DFT results

When a slab model of the orthorhombic Pbcn Hf0.5Zr0.5O2 (111) surface (free-standing, 4 cation layers) (indexed on a 4.9 × 5.7 × 5.2 Å cell, Hf and Zr in alternate planes, bare) is calculated with r2SCAN+rVV10 (remark: not checked against measurements; it may have no barrier to the lower form; only metastable), the mean bond length of O bound to 2 cations (at the face with the lower vacuum level) is 1.99 Å, the mean Bader charge of O bound to 2 cations (at the face with the lower vacuum level) is -1.27 e, the mean bond length of O bound to 3 cations (at the face with the lower vacuum level) is 2.13 Å and the mean Bader charge of O bound to 3 cations (at the face with the lower vacuum level) is -1.35 e.